Calculated properties

Si-for-Mo substitution at the coincidence interface of Ru(0001) on tetragonal MoSi2(110), interfacial area of 1.24 nm² per antisite, 7:19 surface-cell matching, rotated 4.2°, strains of 1.6% and 1.3% applied to Ru by r2SCAN (remark: not checked against measurements; an idealized interface, with no sites tried inside the Ru; a lower structure may exist; a lower, rearranged form isn't counted; the conductor would break within itself first) -> fracture-surface segregation energy of an antisite atom in MoSi2, from a bulk substitutional site to the MoSi2 fracture surface, negative if bound -4.52 eV
Al-for-Mo substitution at the commensurate tetragonal MoSi2(110)/bcc Ta(110) interface, one impurity atom per 1.06 nm², near-coincidence match of 3:7 surface cells, in-plane rotation 24.7°, misfit accommodated by straining the tantalum 1.4% and -3.1% by r2SCAN (remark: not checked against measurements; an idealized interface, with no sites tried inside the Ta; the conductor would break within itself first) -> E_seg,FS (substitutional site in bulk MoSi2, solute on the MoSi2 fracture surface, negative if favourable) -3.28 eV